Relaxed structures from a DFT study of a Si dangling bond (backed by three C) near the interface of nitrided SiO2 on the polar faces of 4H-SiC

They can include metastable forms and reference structures, such as a clean host or a free molecule. Learned potentials proposed many of the starting structures, and made any amorphous part.

A reaction's end (C83ClH4N13O62Si122), relaxed in r2SCAN:
285
Lattice="11.0972 0 0 -0.4268 11.089 0 -0.4669 -0.38 26.8402" pbc="T T T"
C 7.984 0.707 0.546
C 2.026 2.063 0.711
C 6.342 6.52 0.75
C 3.286 7.293 0.692
C 0.207 7.953 0.681
C 10.129 2.943 0.793
N 5.004 1.383 0.921
C 1.215 5.064 0.86
N 8.373 8.792 0.883
N 5.404 9.572 0.863
N 2.449 10.255 0.938
N 10.542 10.976 0.894
N 7.093 3.613 0.966
N 4.192 4.29 0.969
N 9.25 5.83 1.001
Si 9.728 1.14 1.306
Si 6.679 1.908 1.349
Si 5.027 7.858 1.275
Si 1.993 8.556 1.327
Si 10.045 9.294 1.291
Si 7.102 10.013 1.252
Si 1.576 0.33 1.358
Si 3.756 2.594 1.358
Si 0.763 3.337 1.42
Si 8.776 4.141 1.425
Si 5.841 4.783 1.431
Si 2.943 5.521 1.424
Si 8.049 7.082 1.4
Si 4.138 10.764 1.358
Si -0.159 6.256 1.462
C 1.577 0.385 3.246
C 9.682 1.141 3.21
C 6.708 1.864 3.24
C 4.993 7.78 3.193
C 1.991 8.504 3.225
C 10.124 9.246 3.205
C 7.127 10.036 3.182
C 4.141 10.74 3.246
C 3.711 2.598 3.255
C 0.744 3.341 3.287
C 8.83 4.096 3.293
C 5.854 4.836 3.297
C 2.881 5.571 3.291
C -0.12 6.295 3.312
C 7.979 7.065 3.274
Si 8.836 10.494 3.841
Si 6.275 0.147 3.874
Si 3.286 0.877 3.887
Si 0.299 1.612 3.879
Si 8.406 2.361 3.884
Si 5.425 3.098 3.894
Si 2.453 3.837 3.908
Si 10.546 4.569 3.916
Si 7.555 5.336 3.916
Si 4.582 6.071 3.9
Si 1.59 6.794 3.904
Si 9.688 7.546 3.901
Si 6.698 8.305 3.856
Si 3.709 9.013 3.859
Si 0.72 9.745 3.869
C 8.834 10.488 5.748
C 6.274 0.147 5.776
C 3.289 0.883 5.782
C 0.299 1.616 5.77
C 8.411 2.361 5.777
C 5.43 3.104 5.783
C 2.447 3.844 5.79
C 10.547 4.579 5.795
C 7.555 5.335 5.797
C 4.578 6.074 5.788
C 1.585 6.8 5.794
C 9.685 7.546 5.788
C 6.693 8.292 5.765
C 3.71 9.013 5.769
C 0.725 9.745 5.768
Si 1.58 0.38 6.392
Si 9.689 1.119 6.384
Si 6.705 1.87 6.407
Si 3.726 2.611 6.405
Si 0.735 3.345 6.398
Si 8.831 4.096 6.4
Si 5.849 4.836 6.415
Si 2.875 5.573 6.41
Si -0.131 6.314 6.404
Si 7.976 7.06 6.413
Si 4.993 7.794 6.413
Si 2.006 8.523 6.416
Si 10.115 9.267 6.405
Si 7.127 10.008 6.4
Si 4.14 10.739 6.407
C 1.582 0.377 8.273
C 9.689 1.115 8.262
C 6.703 1.876 8.296
C 3.732 2.617 8.284
C 0.737 3.349 8.277
C 8.825 4.104 8.273
C 5.844 4.837 8.305
C 2.876 5.576 8.29
C -0.137 6.323 8.282
C 7.976 7.059 8.308
C 4.991 7.79 8.308
C 2.004 8.524 8.317
C 10.116 9.272 8.301
C 7.125 10.007 8.298
C 4.138 10.739 8.306
Si -0.118 -0.094 8.928
Si 7.985 0.645 8.921
Si 4.995 1.38 8.933
Si 2.034 2.091 8.88
Si 10.094 2.85 8.85
Si 7.126 3.608 8.926
Si 4.143 4.34 8.945
Si 1.16 5.108 8.881
Si 9.263 5.823 8.929
Si 6.27 6.56 8.947
Si 0.29 8.035 8.948
Si 8.41 8.784 8.938
Si 5.418 9.508 8.944
Si 3.287 7.294 8.954
Si 2.428 10.249 8.95
C 2.044 2.082 10.742
C 10.089 2.85 10.694
C 1.158 5.122 10.739
C -0.111 -0.085 10.836
C 7.987 0.657 10.816
C 4.99 1.383 10.829
C 7.131 3.617 10.819
C 9.263 5.824 10.836
C 8.412 8.793 10.838
C 5.413 9.499 10.849
C 4.143 4.345 10.857
C 6.271 6.56 10.851
C 3.277 7.289 10.864
C 0.277 8.034 10.859
C 2.422 10.245 10.864
Si 0.731 3.349 11.14
Si 9.709 1.164 11.421
Si 6.697 1.894 11.432
Si 8.865 4.074 11.409
Si 7.122 10.027 11.441
Si 1.588 0.409 11.5
Si 3.701 2.615 11.463
Si 5.861 4.835 11.492
Si 2.834 5.558 11.48
Si -0.124 6.292 11.486
Si 7.981 7.068 11.459
Si 4.981 7.766 11.504
Si 1.981 8.514 11.491
Si 10.116 9.294 11.483
Si 4.139 10.744 11.462
C 0.736 3.341 12.864
C 9.728 1.196 13.314
C 6.684 1.911 13.299
C 8.91 4.054 13.297
C 7.117 10.051 13.322
C 3.684 2.628 13.375
C 5.903 4.844 13.422
C 2.803 5.522 13.4
C -0.132 6.268 13.441
C 7.98 7.087 13.356
C 4.963 7.737 13.449
C 1.963 8.507 13.378
C 10.108 9.324 13.401
C 4.138 10.735 13.353
C 1.589 0.432 13.495
Si 6.257 0.198 13.942
Si 0.357 1.857 13.891
Si 8.41 2.383 13.907
Si 2.206 3.756 13.885
Si -0.38 4.393 13.881
Si 7.697 5.321 13.925
Si 3.676 9.013 13.941
Si 8.816 10.591 13.94
Si 3.33 0.905 14.014
Si 5.417 3.138 14.004
Si 9.682 7.591 13.981
Si 6.683 8.337 13.955
Si 4.509 5.948 14.079
Si 1.564 6.754 14.086
Si 0.712 9.764 14.086
C 0.723 3.314 15.185
O 8.215 5.287 15.496
O 3.633 0.973 15.64
O 8.397 2.249 15.552
H 6.463 6.1 15.592
O 3.465 9.007 15.561
O 8.605 10.829 15.57
N 6.316 0.485 15.674
O 4.27 5.541 15.693
H 6.116 6.729 15.733
N 9.565 7.722 15.7
N 5.356 3.107 15.767
N 0.724 9.456 15.84
N 1.651 6.837 15.867
Cl 6.58 8.729 16.001
Si 7.938 0.812 16.187
Si 5.052 1.474 16.302
H 0.7 3.291 16.273
Si 2.13 8.481 16.308
Si 9.096 6.242 16.453
Si 4.902 4.462 16.747
Si -0.611 8.761 16.724
O 10.471 5.415 16.781
Si 0.693 6.277 17.215
O 6.038 5.164 17.694
O 8.238 6.638 17.733
O 7.923 0.884 17.771
O 0.074 7.696 17.759
O 2.6 8.457 17.836
O 9.72 9.646 17.846
O 4.9 1.5 17.923
O 3.852 3.887 17.867
Si 6.88 6.277 18.516
O 1.251 5.68 18.637
O 6.01 7.626 18.731
O 0.312 0.581 18.809
Si 3.986 2.553 18.785
O 2.509 1.959 19.018
Si 10.009 10.435 19.225
Si 7.633 0.382 19.273
O 6.063 10.308 19.316
Si 2.497 8.843 19.388
O 2.117 10.41 19.46
Si 1.72 0.705 19.605
O 9.02 -0.223 19.8
Si 5.574 8.805 19.752
O 7.453 5.715 19.913
Si 0.716 6.369 20.045
O 3.984 8.736 19.994
O 7.412 1.724 20.146
O 10.171 6.183 20.112
O 1.458 7.833 20.128
O 4.641 2.791 20.233
O -0.39 9.769 20.57
Si 8.828 5.488 20.745
O 8.961 3.864 20.894
O 1.362 0.848 21.192
O 6.244 8.424 21.165
Si 7.934 2.688 21.352
O 1.213 5.634 21.404
Si 5.144 2.604 21.754
Si 0.19 10.634 21.843
O 6.566 3.369 21.919
O 5.448 1.058 22.159
O 8.569 6.146 22.192
O 7.583 10.416 22.163
O 8.666 1.812 22.506
Si 6.605 9.192 22.521
O 10.513 -0.018 22.805
O 4 3.111 22.763
O 1.263 9.88 22.799
Si 8.964 0.302 23.014
Si 1.307 5.772 23.005
O 5.307 9.795 23.266
O 2.357 6.918 23.444
Si 5.278 0.227 23.537
Si 7.734 6.601 23.478
O 7.344 8.156 23.471
O 1.845 4.367 23.564
O 6.399 5.699 23.654
O -0.09 6.119 23.73
O 3.713 0.22 23.856
Si 3.199 3.653 24.047
Si 2.035 10.348 24.154
O 8.605 -0.008 24.58
O 4.597 7.313 24.695
O 6.129 0.865 24.782
O 4.213 4.672 24.789
Si 5.307 5.858 24.825
O 8.64 6.51 24.793
Si 3 7.521 24.789
O 2.582 9.056 24.933
O 1.506 0.124 25.121
O 2.658 2.522 25.071
Si 10.131 6.042 25.089
O -0.053 2.15 25.201
O 8.271 2.36 25.341
Si 7.593 0.862 25.515
O 9.99 4.46 25.457
Si 1.425 1.646 25.675
Si 9.736 2.904 25.813
O 2.529 6.699 26.116
O -0.292 7.145 26.111
O 6.144 5.866 26.202
H 0.795 4.689 26.611

A reaction's end (C83ClH4N13O62Si122), relaxed in r2SCAN:
285
Lattice="11.0972 0 0 -0.4268 11.089 0 -0.4669 -0.38 26.8402" pbc="T T T"
C 7.985 0.711 0.547
C 2.031 2.058 0.708
C 6.343 6.516 0.744
C 3.289 7.29 0.684
C 0.21 7.945 0.661
C 10.138 2.938 0.791
N 5.004 1.379 0.918
C 1.222 5.058 0.86
N 8.373 8.788 0.874
N 5.404 9.569 0.856
N 2.448 10.25 0.931
N 10.543 10.972 0.887
N 7.095 3.608 0.96
N 4.193 4.285 0.964
N 9.251 5.823 0.99
Si 7.103 10.011 1.243
Si 9.73 1.137 1.303
Si 6.678 1.905 1.347
Si 5.029 7.855 1.268
Si 1.993 8.551 1.318
Si 10.045 9.288 1.277
Si 1.576 0.324 1.352
Si 3.758 2.589 1.356
Si 0.77 3.332 1.42
Si 8.779 4.136 1.417
Si 5.842 4.778 1.424
Si 2.947 5.516 1.419
Si -0.158 6.249 1.449
Si 8.049 7.077 1.391
Si 4.137 10.759 1.352
C 1.573 0.38 3.24
C 9.681 1.136 3.205
C 6.704 1.86 3.236
C 4.99 7.775 3.186
C 1.987 8.499 3.216
C 10.122 9.24 3.194
C 7.124 10.031 3.173
C 4.137 10.735 3.239
C 3.709 2.594 3.251
C 0.744 3.335 3.285
C 8.828 4.089 3.285
C 5.852 4.83 3.291
C 2.88 5.566 3.286
C -0.123 6.29 3.301
C 7.977 7.059 3.265
Si 6.695 8.3 3.846
Si 8.832 10.489 3.832
Si 6.271 0.143 3.867
Si 3.282 0.872 3.881
Si 0.295 1.607 3.876
Si 8.402 2.355 3.878
Si 5.421 3.093 3.89
Si 2.45 3.832 3.904
Si 10.543 4.563 3.909
Si 7.553 5.33 3.908
Si 4.58 6.066 3.894
Si 1.586 6.789 3.894
Si 9.686 7.54 3.891
Si 3.704 9.008 3.85
Si 0.716 9.74 3.86
C 8.826 10.483 5.74
C 6.265 0.142 5.769
C 3.28 0.877 5.776
C 0.29 1.611 5.767
C 8.402 2.354 5.771
C 5.422 3.098 5.779
C 2.438 3.838 5.787
C 10.539 4.572 5.788
C 7.548 5.327 5.789
C 4.571 6.067 5.781
C 1.578 6.794 5.784
C 9.679 7.541 5.778
C 6.685 8.286 5.756
C 3.701 9.008 5.759
C 0.717 9.74 5.759
Si 1.57 0.374 6.385
Si 9.679 1.113 6.38
Si 6.696 1.864 6.403
Si 3.717 2.604 6.4
Si 0.725 3.339 6.396
Si 8.823 4.087 6.392
Si 5.842 4.828 6.408
Si 2.866 5.568 6.402
Si -0.138 6.307 6.394
Si 7.968 7.054 6.402
Si 4.984 7.789 6.402
Si 1.997 8.517 6.406
Si 10.106 9.262 6.395
Si 7.117 10.003 6.391
Si 4.13 10.733 6.398
C 1.568 0.372 8.267
C 9.674 1.11 8.262
C 6.691 1.869 8.294
C 3.717 2.61 8.28
C 0.72 3.343 8.278
C 8.813 4.093 8.265
C 5.832 4.828 8.297
C 2.862 5.569 8.282
C -0.147 6.313 8.271
C 7.966 7.05 8.296
C 4.976 7.785 8.295
C 1.989 8.518 8.306
C 10.102 9.268 8.289
C 7.111 10.002 8.287
C 4.124 10.734 8.297
Si -0.134 -0.099 8.922
Si 7.971 0.636 8.922
Si 4.982 1.374 8.927
Si 2.018 2.086 8.877
Si 10.077 2.843 8.857
Si 7.115 3.601 8.923
Si 4.128 4.334 8.936
Si 1.148 5.102 8.879
Si 9.253 5.808 8.914
Si 6.254 6.554 8.928
Si 3.271 7.286 8.941
Si 0.272 8.028 8.932
Si 8.395 8.78 8.922
Si 5.403 9.503 8.932
Si 2.413 10.243 8.939
C 2.023 2.078 10.739
C 10.066 2.842 10.709
C 1.145 5.115 10.743
C -0.132 -0.089 10.831
C 7.968 0.644 10.821
C 4.974 1.378 10.824
C 7.118 3.61 10.819
C 4.125 4.338 10.847
C 9.254 5.803 10.814
C 6.252 6.555 10.825
C 0.25 8.025 10.839
C 8.39 8.788 10.816
C 5.391 9.495 10.835
C 3.255 7.28 10.85
C 2.401 10.239 10.851
Si 0.711 3.343 11.147
Si 9.687 1.152 11.434
Si 6.682 1.887 11.433
Si 8.845 4.07 11.432
Si 7.974 7.05 11.41
Si 7.097 10.01 11.443
Si 1.568 0.404 11.492
Si 3.683 2.61 11.453
Si 5.842 4.835 11.468
Si 2.824 5.551 11.483
Si -0.144 6.285 11.476
Si 4.961 7.763 11.48
Si 1.951 8.504 11.465
Si 10.09 9.288 11.462
Si 4.117 10.739 11.451
C 0.71 3.339 12.872
C 9.7 1.18 13.34
C 6.665 1.905 13.303
C 7.984 7.054 13.262
C 1.918 8.496 13.34
C 7.082 10.021 13.334
C 4.11 10.728 13.343
C 3.663 2.622 13.363
C 8.878 4.057 13.358
C 5.876 4.85 13.386
C 2.801 5.517 13.431
C -0.155 6.262 13.435
C 4.936 7.741 13.411
C 10.073 9.32 13.373
C 1.565 0.427 13.487
Si 6.231 0.183 13.935
Si 0.334 1.85 13.898
Si 8.386 2.368 13.946
Si 2.189 3.748 13.888
Si -0.398 4.395 13.898
Si 7.637 5.341 13.914
Si 9.644 7.589 13.947
Si 6.69 8.257 13.924
Si 3.629 9 13.896
Si 8.772 10.563 13.947
Si 3.308 0.9 14.004
Si 5.395 3.146 13.978
Si 4.527 5.983 14.055
Si 1.536 6.75 14.073
Si 0.67 9.758 14.056
C 0.713 3.313 15.194
H 6.808 8.159 15.376
O 7.914 5.464 15.533
O 3.332 8.978 15.495
O 3.615 0.99 15.631
O 8.388 2.198 15.598
O 8.517 10.741 15.587
N 6.286 0.497 15.662
N 5.332 3.143 15.74
O 4.542 5.733 15.714
N 9.453 7.78 15.663
N 0.64 9.459 15.81
N 1.581 6.825 15.857
Si 7.899 0.762 16.221
Si 5.029 1.506 16.287
H 0.698 3.288 16.284
Si 2.022 8.48 16.292
Si 8.945 6.328 16.433
Si 4.992 4.52 16.736
O 10.32 5.454 16.705
Si 10.395 8.793 16.702
H 5.04 8.009 17.009
Cl 5.484 9.207 17.096
Si 0.57 6.275 17.172
O 6.121 5.17 17.706
O -0.016 7.704 17.718
O 7.833 0.757 17.811
O 8.201 6.778 17.769
O 2.514 8.517 17.811
O 4.906 1.54 17.908
O 3.915 3.952 17.855
O 9.688 9.689 17.857
O 1.169 5.677 18.578
Si 6.955 6.206 18.616
O 0.413 0.568 18.756
Si 4.031 2.615 18.786
O 2.559 2.015 19.055
O 6.087 7.452 19.113
Si 10.069 10.473 19.218
Si 7.683 0.382 19.378
Si 2.504 8.868 19.377
O 2.192 10.448 19.52
Si 1.778 0.739 19.616
O 6.191 10.271 19.64
O 9.142 -0.078 19.85
O 7.615 5.439 19.854
Si 5.595 8.761 19.932
Si 0.742 6.365 20.026
O 3.989 8.71 19.957
O 1.466 7.834 20.09
O 7.471 1.78 20.168
O 4.713 2.83 20.23
O 10.211 6.172 20.165
O -0.338 9.781 20.553
Si 8.909 5.435 20.815
O 9.094 3.839 21.116
O 1.345 0.886 21.187
Si 7.989 2.682 21.429
O 1.288 5.631 21.369
O 6.058 8.376 21.426
Si 5.191 2.62 21.76
Si 0.213 10.647 21.839
O 6.614 3.374 21.965
O 5.484 1.07 22.178
O 8.517 6.243 22.152
O 7.636 10.316 22.189
O 8.659 1.74 22.558
Si 6.598 9.187 22.685
O 10.537 -0.062 22.831
O 4.029 3.116 22.757
O 1.315 9.908 22.775
Si 8.982 0.237 23.042
Si 1.336 5.768 22.976
O 2.362 6.925 23.437
O 1.864 4.363 23.543
Si 7.729 6.6 23.5
O 5.38 9.879 23.473
Si 5.298 0.305 23.597
O 6.396 5.69 23.646
O 7.353 8.155 23.63
O -0.078 6.104 23.684
O 3.725 0.267 23.865
Si 3.212 3.648 24.038
Si 2.066 10.364 24.145
O 8.573 -0.031 24.604
O 4.605 7.308 24.686
O 6.123 1.002 24.825
O 4.213 4.67 24.792
Si 5.31 5.852 24.82
O 8.658 6.415 24.783
Si 3.011 7.527 24.78
O 2.618 9.069 24.913
O 1.526 0.114 25.122
O 2.663 2.523 25.064
Si 10.169 6.02 25.065
O -0.041 2.118 25.195
O 8.304 2.372 25.336
Si 7.596 0.894 25.527
O 10.07 4.443 25.458
Si 1.44 1.636 25.673
Si 9.769 2.896 25.814
O 2.529 6.71 26.106
O -0.283 7.142 26.086
O 6.148 5.863 26.196
H 0.807 4.678 26.611

A reaction's end (C83ClH4N13O62Si122), relaxed in r2SCAN:
285
Lattice="11.0972 0 0 -0.4268 11.089 0 -0.4669 -0.38 26.8402" pbc="T T T"
C 7.984 0.705 0.542
C 2.028 2.062 0.709
C 6.341 6.514 0.748
C 3.286 7.287 0.689
C 0.209 7.949 0.678
C 10.131 2.94 0.791
N 5.003 1.378 0.918
C 1.215 5.059 0.859
N 8.373 8.787 0.879
N 5.404 9.567 0.859
N 2.448 10.251 0.937
N 10.542 10.972 0.89
N 7.093 3.608 0.964
N 4.192 4.285 0.966
N 9.25 5.824 0.997
Si 7.102 10.009 1.246
Si 9.728 1.136 1.303
Si 6.679 1.903 1.346
Si 5.027 7.853 1.272
Si 1.993 8.552 1.324
Si 10.045 9.29 1.286
Si 1.575 0.326 1.353
Si 3.757 2.59 1.357
Si 0.764 3.333 1.42
Si 8.776 4.136 1.422
Si 5.841 4.777 1.428
Si 2.943 5.515 1.421
Si 8.048 7.077 1.395
Si 4.137 10.759 1.354
Si -0.159 6.25 1.458
C 1.574 0.379 3.242
C 9.681 1.135 3.207
C 6.706 1.857 3.236
C 4.991 7.773 3.189
C 1.989 8.497 3.221
C 10.122 9.24 3.201
C 7.126 10.03 3.177
C 4.139 10.734 3.241
C 3.71 2.592 3.252
C 0.743 3.334 3.286
C 8.828 4.088 3.29
C 5.853 4.828 3.294
C 2.879 5.564 3.288
C -0.123 6.288 3.309
C 7.978 7.057 3.27
Si 8.834 10.488 3.836
Si 6.273 0.141 3.869
Si 3.283 0.87 3.883
Si 0.296 1.605 3.877
Si 8.403 2.354 3.881
Si 5.423 3.09 3.891
Si 2.45 3.829 3.905
Si 10.544 4.562 3.914
Si 7.554 5.329 3.912
Si 4.58 6.063 3.896
Si 1.587 6.787 3.899
Si 9.687 7.539 3.896
Si 6.696 8.298 3.85
Si 3.707 9.006 3.854
Si 0.718 9.739 3.864
C 8.831 10.481 5.744
C 6.271 0.138 5.771
C 3.284 0.874 5.777
C 0.294 1.608 5.769
C 8.407 2.352 5.775
C 5.426 3.094 5.78
C 2.442 3.834 5.788
C 10.543 4.57 5.793
C 7.552 5.325 5.793
C 4.575 6.063 5.784
C 1.582 6.791 5.789
C 9.683 7.538 5.783
C 6.69 8.283 5.76
C 3.705 9.004 5.762
C 0.721 9.737 5.762
Si 1.575 0.371 6.388
Si 9.684 1.111 6.384
Si 6.701 1.86 6.405
Si 3.721 2.6 6.401
Si 0.729 3.336 6.399
Si 8.828 4.085 6.397
Si 5.846 4.824 6.41
Si 2.869 5.562 6.403
Si -0.134 6.305 6.4
Si 7.974 7.051 6.406
Si 4.989 7.785 6.404
Si 2.001 8.514 6.408
Si 10.111 9.259 6.399
Si 7.123 9.999 6.394
Si 4.135 10.73 6.399
C 1.576 0.367 8.27
C 9.682 1.106 8.265
C 6.699 1.864 8.296
C 3.725 2.605 8.28
C 0.728 3.338 8.28
C 8.82 4.091 8.272
C 5.84 4.822 8.299
C 2.869 5.561 8.282
C -0.142 6.31 8.278
C 7.974 7.047 8.3
C 4.985 7.779 8.297
C 1.996 8.514 8.306
C 10.111 9.263 8.295
C 7.12 9.996 8.29
C 4.131 10.729 8.297
Si -0.125 -0.104 8.926
Si 7.978 0.631 8.923
Si 4.989 1.369 8.928
Si 2.026 2.081 8.879
Si 10.085 2.84 8.859
Si 7.123 3.595 8.927
Si 4.137 4.329 8.937
Si 1.154 5.096 8.881
Si 9.259 5.807 8.925
Si 6.266 6.547 8.93
Si 3.276 7.28 8.936
Si 0.282 8.024 8.94
Si 8.404 8.774 8.93
Si 5.412 9.498 8.93
Si 2.422 10.238 8.941
C 2.034 2.072 10.741
C 10.075 2.838 10.71
C 1.151 5.109 10.744
C -0.12 -0.095 10.834
C 7.979 0.637 10.823
C 4.984 1.37 10.824
C 7.128 3.6 10.823
C 4.138 4.332 10.848
C 9.26 5.805 10.832
C 6.267 6.547 10.826
C 3.261 7.27 10.836
C 8.404 8.782 10.827
C 5.404 9.488 10.83
C 0.266 8.021 10.851
C 2.414 10.232 10.853
Si 0.721 3.337 11.148
Si 9.699 1.147 11.434
Si 6.69 1.877 11.436
Si 8.855 4.066 11.435
Si 7.98 7.051 11.433
Si 7.109 10.005 11.441
Si 1.581 0.398 11.494
Si 3.695 2.603 11.456
Si 5.857 4.825 11.473
Si 2.832 5.543 11.477
Si -0.132 6.281 11.487
Si 4.964 7.75 11.456
Si 1.973 8.497 11.471
Si 10.107 9.283 11.475
Si 4.13 10.731 11.451
C 0.721 3.331 12.873
C 9.713 1.173 13.334
C 6.675 1.888 13.306
C 7.981 7.068 13.312
C 7.097 10.01 13.336
C 4.127 10.718 13.342
C 3.679 2.615 13.366
C 8.89 4.054 13.354
C 5.897 4.836 13.393
C 2.81 5.506 13.414
C -0.143 6.259 13.448
C 4.94 7.719 13.361
C 1.956 8.485 13.351
C 10.101 9.316 13.39
C 1.583 0.419 13.485
Si 6.241 0.167 13.946
Si 0.348 1.84 13.897
Si 8.396 2.363 13.93
Si 2.202 3.739 13.886
Si -0.385 4.386 13.904
Si 7.656 5.333 13.937
Si 6.653 8.266 13.891
Si 3.669 8.988 13.904
Si 3.323 0.892 14.003
Si 5.412 3.131 13.989
Si 4.534 5.961 14.043
Si 9.665 7.594 13.98
Si 8.794 10.558 13.953
Si 1.558 6.737 14.078
Si 0.716 9.744 14.059
C 0.727 3.3 15.194
O 7.983 5.447 15.544
O 3.476 8.953 15.525
O 3.626 0.974 15.629
O 8.379 2.202 15.572
O 8.542 10.755 15.588
N 6.288 0.43 15.686
O 4.506 5.663 15.682
N 9.516 7.786 15.7
N 5.362 3.11 15.75
N 0.757 9.426 15.799
N 1.642 6.8 15.86
Cl 6.396 8.248 15.919
Si 7.906 0.767 16.205
Si 5.043 1.474 16.294
H 0.713 3.274 16.283
Si 2.145 8.442 16.286
Si 9 6.317 16.458
Si 4.995 4.502 16.728
O 10.378 5.441 16.698
Si -0.579 8.791 16.706
Si 0.626 6.255 17.178
O 6.116 5.175 17.7
O 0.037 7.679 17.729
H 7.437 9.313 17.68
O 7.874 0.869 17.787
O 3.912 3.939 17.839
O 8.256 6.696 17.815
O 2.602 8.449 17.816
O 9.967 9.803 17.833
O 4.896 1.523 17.912
H 7.944 9.11 18.166
O 1.175 5.66 18.607
Si 6.875 6.311 18.56
Si 4.021 2.608 18.772
O 5.936 7.618 18.791
O 0.271 0.781 18.965
O 2.544 2.024 19.042
Si 7.614 0.367 19.297
Si 10.057 10.538 19.259
Si 2.453 8.876 19.355
O 5.994 10.348 19.407
O 2.044 10.444 19.358
Si 1.746 0.781 19.643
O 9.005 -0.277 19.77
Si 5.517 8.825 19.797
O 7.43 5.742 19.961
Si 0.685 6.383 20.019
O 3.921 8.789 20.015
O 10.146 6.204 20.116
O 1.412 7.855 20.079
O 7.443 1.72 20.164
O 4.692 2.833 20.217
O -0.356 9.847 20.595
Si 8.818 5.5 20.764
O 8.965 3.876 20.9
O 6.199 8.437 21.202
O 1.497 0.854 21.257
Si 7.949 2.694 21.366
O 1.208 5.668 21.383
Si 5.158 2.619 21.747
O 6.582 3.371 21.937
Si 0.242 10.673 21.878
O 5.445 1.069 22.155
O 8.584 6.147 22.218
O 7.635 10.401 22.167
O 8.678 1.818 22.52
Si 6.623 9.205 22.541
O 3.999 3.121 22.742
O 10.554 0.043 22.821
O 1.274 9.867 22.834
Si 8.992 0.311 23.022
Si 1.306 5.789 22.987
O 5.345 9.827 23.299
O 2.354 6.932 23.441
Si 5.288 0.252 23.545
O 1.846 4.378 23.533
Si 7.739 6.603 23.495
O 7.354 8.158 23.485
O 6.405 5.698 23.657
O -0.089 6.127 23.723
O 3.726 0.224 23.872
Si 3.193 3.66 24.026
Si 2.055 10.346 24.179
O 8.611 -0.001 24.583
O 4.601 7.31 24.689
O 6.136 0.904 24.784
O 4.208 4.673 24.775
Si 5.306 5.853 24.821
O 8.642 6.508 24.812
Si 3.005 7.518 24.79
O 2.604 9.056 24.957
O 1.52 0.123 25.137
O 2.649 2.532 25.053
Si 10.139 6.044 25.086
O -0.051 2.145 25.2
O 8.277 2.37 25.341
Si 7.598 0.874 25.514
O 10.007 4.461 25.453
Si 1.429 1.65 25.674
Si 9.743 2.906 25.813
O 2.534 6.688 26.112
O -0.28 7.145 26.108
O 6.139 5.856 26.201
H 0.796 4.684 26.61
